{"compound": "tetragonal Pt₃Al", "space_group": "P4/mbm, #127", "system": "Nb incorporated on the Pt sublattice (Nb_Pt) (site 3 of 3), 1 of 24 replaced", "method": "DFT-r2SCAN", "a-axis lattice constant [Å]": 5.459, "c lattice constant [Å]": 7.992, "relative change in volume per atom [%]": 0.967}
{"compound": "rhombohedral lanthanum gallium oxide", "system": "Ag incorporated on the Ga sublattice (Ag_Ga), 1 of 8 replaced", "method": "DFT-HSE06", "a-axis lattice constant [Å]": 5.566, "c lattice constant [Å]": 13.39, "⟨d_NN⟩ (dopant site, 6-fold coordination) [Å]": 2.113, "relative change in volume per atom [%]": 2.001}